formula, case, theory, remark, quadrupole coupling C_Q of ¹¹⁵In [MHz]
low-density amorphous structure of InGaZnO4 at 5.24 grams per cubic centimetre, "In atom (bonded to 5 O at 2.07 to 2.26 Å), sample 5, generated by quenching, no defect introduced", r2SCAN with semicore states, "such values missed their lab check, which had only other elements; a learned potential made the glass", 219